{"formula": "antiperovskite CSc3Tl", "case": "hole carriers", "xc": "r2SCAN+SOC", "remark": "The undoped crystal's own electrons and holes change the coefficient by 10 μV/K or more up to 10²⁰ per cm³ at 300 K, up to 10²⁰ at 600 K and up to 10²¹ at 900 K, and the second set's often at heavier doping and lower temperature too. Those values, of which some even have their sign reversed, hang on the overlap, and on giving electrons and holes the same relaxation time. r2SCAN can close a real gap. HSE06 gives these bands no gap", "Seebeck coefficient at 900 K and a carrier concentration of 1e+18 cm⁻³ [μV/K]": 7, "Seebeck coefficient at 900 K and a carrier concentration of 1e+19 cm⁻³ [μV/K]": 10, "Seebeck coefficient at 900 K and a carrier concentration of 1e+20 cm⁻³ [μV/K]": 33, "Seebeck coefficient at 900 K and a carrier concentration of 1e+21 cm⁻³ [μV/K]": 118}
{"formula": "layered perovskite calcium pyroniobate", "sg": "P2_1", "case": "electrons in the conduction band", "xc": "HSE06+SOC", "Seebeck coefficient at 900 K and a carrier concentration of 1e+18 cm⁻³ [μV/K]": -722, "Seebeck coefficient at 900 K and a carrier concentration of 1e+19 cm⁻³ [μV/K]": -524, "Seebeck coefficient at 900 K and a carrier concentration of 1e+20 cm⁻³ [μV/K]": -328, "Seebeck coefficient at 900 K and a carrier concentration of 1e+21 cm⁻³ [μV/K]": -144}
{"formula": "AsPdSm", "sg": "P6_3mc", "case": "hole carriers", "xc": "HSE06", "Seebeck coefficient at 900 K and a carrier concentration of 1e+18 cm⁻³ [μV/K]": -5, "Seebeck coefficient at 900 K and a carrier concentration of 1e+19 cm⁻³ [μV/K]": -5, "Seebeck coefficient at 900 K and a carrier concentration of 1e+20 cm⁻³ [μV/K]": 3, "Seebeck coefficient at 900 K and a carrier concentration of 1e+21 cm⁻³ [μV/K]": 33}
{"formula": "hexagonal gallium(III) sulfide", "case": "hole carriers", "xc": "HSE06+SOC", "Seebeck coefficient at 900 K and a carrier concentration of 1e+18 cm⁻³ [μV/K]": 726, "Seebeck coefficient at 900 K and a carrier concentration of 1e+19 cm⁻³ [μV/K]": 528, "Seebeck coefficient at 900 K and a carrier concentration of 1e+20 cm⁻³ [μV/K]": 330, "Seebeck coefficient at 900 K and a carrier concentration of 1e+21 cm⁻³ [μV/K]": 133}